Crystal	Case	Method	Remark	Principal ¹⁷⁷Hf hyperfine value (smallest in size) [MHz]	Principal ¹⁷⁷Hf hyperfine value (middle in size) [MHz]	Principal ¹⁷⁷Hf hyperfine value (largest in size) [MHz]
baddeleyite-type hafnium(IV) oxide	(F_{O}–H_{i}) defect complex, charge +1, spin 1/2, on the O site with 3 Hf at a mean 2.08 Å, about C1 symmetry, nucleus: Hf with 7 O at 2.03 to 2.29 Å, 3.53 Å from the atom with the most spin	HSE06 hybrid DFT	hardly checked against measurements for such a metal; this charge is never the stable one; the orbital term is left out, and may be large; the isotropic part lacks core polarization	13.6	14.8	14.9